DFT results

Task: estimate the scalar-relativistic ωB97M-V result for an isolated pair of neutral B and Na atoms (lowest electronic state found, head-on collision, by centre-of-mass energy) (remark: not checked against measurements).
Answer: r$_{min}$(E = 1 eV) 1.736 Å, r$_{min}$(E = 3 eV) 1.511 Å, r$_{min}$(E = 10 eV) 1.160 Å, r$_{min}$(E = 30 eV) 0.851 Å, r$_{min}$(E = 100 eV) 0.603 Å and r$_{min}$(E = 300 eV) 0.4162 Å

Q: What does scalar-relativistic LDA give for a single gas-phase pair of neutral K and Bi atoms (lowest-lying state found, central collision (b = 0), energy in the centre-of-mass frame) (remark: not checked against measurements)?
A: The r$_{min}$(E = 300 eV) is 0.896 Å, the r$_{min}$(E = 1000 eV) is 0.643 Å and the r$_{min}$(E = 3000 eV) is 0.450 Å.

Task: estimate the scalar-relativistic CCSD(T) result for a free pair of neutral lithium atoms (lowest-lying state found, central collision (b = 0), energy in the centre-of-mass frame) (remark: not checked against measurements).
Answer: r$_{min}$(E = 1 eV) 1.569 Å, r$_{min}$(E = 30 eV) 0.590 Å, r$_{min}$(E = 100 eV) 0.3657 Å, r$_{min}$(E = 300 eV) 0.1962 Å and r$_{min}$(E = 1000 eV) 0.0860 Å

Task: estimate the scalar-relativistic CCSD(T) result for a single gas-phase pair of neutral Br and Ba atoms (lowest-lying state found, central collision (b = 0), energy in the centre-of-mass frame) (remark: not checked against measurements).
Answer: r$_{min}$(E = 3000 eV) 0.4859 Å

Task: estimate the scalar-relativistic r2SCAN result for a single gas-phase pair of neutral Mg and Xe atoms (lowest-lying state found, central collision (b = 0), energy in the centre-of-mass frame) (remark: not checked against measurements).
Answer: r$_{min}$(E = 1000 eV) 0.539 Å and r$_{min}$(E = 3000 eV) 0.3605 Å

Task: estimate the scalar-relativistic LDA result for an isolated pair of neutral In and Pt atoms (lowest electronic state found, head-on collision, by centre-of-mass energy) (remark: not checked against measurements).
Answer: r$_{min}$(E = 300 eV) 0.999 Å, r$_{min}$(E = 1000 eV) 0.751 Å and r$_{min}$(E = 3000 eV) 0.554 Å

Q: What does scalar-relativistic Hartree-Fock give for a single gas-phase pair of neutral O and Mn atoms (lowest-lying state found, central collision (b = 0), energy in the centre-of-mass frame) (remark: not checked against measurements)?
A: The r$_{min}$(E = 3000 eV) is 0.2311 Å.

Task: estimate the scalar-relativistic CCSD(T) result for a single gas-phase pair of neutral Be and B atoms (lowest-lying state found, central collision (b = 0), energy in the centre-of-mass frame) (remark: not checked against measurements).
Answer: r$_{min}$(E = 1 eV) 1.395 Å, r$_{min}$(E = 3 eV) 1.257 Å, r$_{min}$(E = 10 eV) 1.026 Å, r$_{min}$(E = 30 eV) 0.724 Å, r$_{min}$(E = 100 eV) 0.4484 Å and r$_{min}$(E = 300 eV) 0.2822 Å

Q: What does scalar-relativistic MP2 give for a single gas-phase pair of neutral V and Fe atoms (lowest-lying state found, central collision (b = 0), energy in the centre-of-mass frame) (remark: not checked against measurements; less sure, as one determinant describes the pair poorly; far from CCSD(T), as second order isn't enough)?
A: The r$_{min}$(E = 1 eV) is 1.328 Å and the r$_{min}$(E = 3 eV) is 1.310 Å.

Q: What does scalar-relativistic LDA give for an isolated pair of neutral Se and Sr atoms (lowest electronic state found, head-on collision, by centre-of-mass energy) (remark: not checked against measurements)?
A: The r$_{min}$(E = 1000 eV) is 0.619 Å and the r$_{min}$(E = 3000 eV) is 0.437 Å.

Q: What does scalar-relativistic ωB97M-V give for an isolated pair of neutral Be and Sr atoms (lowest electronic state found, head-on collision, by centre-of-mass energy) (remark: not checked against measurements)?
A: The r$_{min}$(E = 1000 eV) is 0.3441 Å and the r$_{min}$(E = 3000 eV) is 0.201 Å.

Q: What does scalar-relativistic CCSD(T) give for a single gas-phase pair of neutral V and Ge atoms (lowest-lying state found, central collision (b = 0), energy in the centre-of-mass frame) (remark: not checked against measurements; less sure, as one determinant describes the pair poorly)?
A: The r$_{min}$(E = 30 eV) is 1.265 Å.

Task: estimate the scalar-relativistic r2SCAN result for an isolated pair of neutral N and Kr atoms (lowest electronic state found, head-on collision, by centre-of-mass energy) (remark: not checked against measurements).
Answer: r$_{min}$(E = 1000 eV) 0.4041 Å and r$_{min}$(E = 3000 eV) 0.2563 Å

Q: What does scalar-relativistic r2SCAN give for a single gas-phase pair of neutral Al and Zr atoms (lowest-lying state found, central collision (b = 0), energy in the centre-of-mass frame) (remark: not checked against measurements)?
A: The r$_{min}$(E = 300 eV) is 0.737 Å, the r$_{min}$(E = 1000 eV) is 0.508 Å and the r$_{min}$(E = 3000 eV) is 0.3343 Å.

Task: estimate the scalar-relativistic r2SCAN result for a single gas-phase pair of neutral Ge and Cs atoms (lowest-lying state found, central collision (b = 0), energy in the centre-of-mass frame) (remark: not checked against measurements).
Answer: r$_{min}$(E = 1 eV) 2.282 Å, r$_{min}$(E = 3 eV) 2.077 Å, r$_{min}$(E = 10 eV) 1.793 Å, r$_{min}$(E = 30 eV) 1.505 Å, r$_{min}$(E = 100 eV) 1.180 Å and r$_{min}$(E = 300 eV) 0.912 Å

Task: estimate the scalar-relativistic ωB97M-V result for a single gas-phase pair of neutral F and Y atoms (lowest-lying state found, central collision (b = 0), energy in the centre-of-mass frame) (remark: not checked against measurements).
Answer: r$_{min}$(E = 1000 eV) 0.4468 Å and r$_{min}$(E = 3000 eV) 0.2918 Å